formula & functional & remark & result \\
\hline
amorphous Si48B27Mg25 oxide & r2SCAN with HSE06's shift & a learned potential made the glass & theoretical optical gap E_opt from Tauc extrapolation 6.69 eV; index of refraction at 633 nm 1.506 \\
non-crystalline Si0.54Al0.24La0.22Ox & a learned potential & - & density 3.335 g/cm3; total atom concentration 69.11 atoms/nm³; ⟨CN_cation⟩ 4.695 \\
non-crystalline silicon-boron-carbon-nitrogen (12 at.% Si, 20 at.% B, 52 at.% C and 16 at.% N, 3.275 g/cc) & r2SCAN+rVV10 & a learned potential made the glass & Young modulus 525 GPa; mean coordination number ⟨r⟩ 3.92; average bond length d_avg 1.637 Å; formation energy E_f 0.146 eV atom⁻¹; pressure P 17 GPa \\
non-crystalline Si0.495Al0.405Ta0.1Ox & HSE06 hybrid DFT & a learned potential made the glass & theoretical band gap including tail states 5.56 eV \\